Simulation summary

Task: estimate the r2SCAN+rVV10 result for YPaS4 (C2/m).
Answer: mean onsite force constant of the yttrium atoms 139 N/m, mean onsite force constant of the protactinium atoms 275 N/m and mean onsite force constant of the sulfur atoms 109 N/m

Q: What does r2SCAN give for CaHfSi2O7 (C2) (300 K)?
A: The median mean free path Λ of thermal energy carriers is 10 nm, the median group speed of heat-conducting phonon modes is 3.1 km s⁻¹ and the median relaxation time of heat-carrying phonons is 2.9 ps.

Q: What does r2SCAN give for AgAuS4 (P2/c) (at 300 K)?
A: The 100 × F_cubic/F_harmonic at classical thermal displacements is 18, the four-phonon share of heat-carrying phonon scattering in per cent is 16 and the coherence contribution to lattice thermal conductivity in percent is 6.

Task: estimate the r2SCAN+U result for GaCr(BO3)2 (R-3).
Answer: square root of the c-axis mean-square displacement (MSD) of O at 298 K 0.073 Å and root mean square atomic displacement (O, ⊥ c, 298 K) 0.059 Å